First-principles data

Task: estimate the PET-MAD-S 1.6 (machine-learned potential) result for cubic Ti6PdSn (space group Pm-3).
Answer: modulus of rigidity (Hill average) 50.47 GPa, E_VRH 132.4 GPa, elastic stiffness coefficient c11 198.4 GPa, elastic stiffness coefficient c12 76.42 GPa, elastic stiffness coefficient c44 44.46 GPa and polycrystalline Poisson's ratio ν (Hill average) 0.311

Q: What does optB86b-vdW give for tetragonal CaCoRuGe2 (space group I-4m2)?
A: The average DOS within approximately ±0.2 eV of the Fermi level is 0.592 states/eV per atom.

Q: What does r2SCAN meta-GGA give for orthorhombic Rh2In3Sn (space group Fmm2) (remark: doubtful)?
A: The mixing energy relative to RhSn2 and RhIn2 in the I4/mcm structure is 2.498 meV atom⁻¹.

Task: estimate the SCAN result for cubic RuCuAl2 (space group Fm-3m).
Answer: average DOS within approximately ±0.2 eV of the Fermi level 0.361 states/eV per atom and mean magnitude of the group velocity on the Fermi surface 7.515 10⁵ m/s

Task: estimate the DFT (PBEsol) result for rhombohedral Y2GeC (space group R-3m).
Answer: ΔEf -0.5 eV/atom

Task: estimate the BLYP result for tetragonal PtCu2Al (space group P4/mmm).
Answer: average DOS within approximately ±0.2 eV of the Fermi level 0.396 states/eV per atom and mean magnitude of the group velocity on the Fermi surface 6.912 10⁵ m/s

Q: What does r2SCAN meta-GGA give for triclinic CsZnSbBr5Cl (space group P1) (remark: doubtful)?
A: The directionally averaged hole effective mass (harmonic mean) is 6.678 m_0.

Q: What does HSE12 give for monoclinic PbSi4C3Ge2 (space group Cm)?
A: The volume is 15 Å^3/atom.

Task: estimate the r2SCAN meta-GGA result for Ga7P3As2Sb2 (space group R3m).
Answer: min. optical phonon freq. at Γ (imag. as negative) 34.02 cm⁻¹

Q: What does DFT-LDA give for tetragonal Y2ScInN4 (space group P4/mmm) (+3% biaxial strain parallel to (001))?
A: The volume is 14 Å^3/atom.

Q: What does r2SCAN meta-GGA give for hexagonal Ti3C2Ge (space group P63/mmc) (+1.6% (0001) biaxial strain, out-of-plane dimension fixed)?
A: The average nearest-neighbor distance is 2.236 Å, the smallest first-neighbour distance of carbon is 2.106 Å and the maximum first-shell bond length around carbon is 2.221 Å.

Task: estimate the r2SCAN meta-GGA result for tetragonal LiLa2CuO2Te2 (space group P-4m2).
Answer: ΔEf -2.3 eV/atom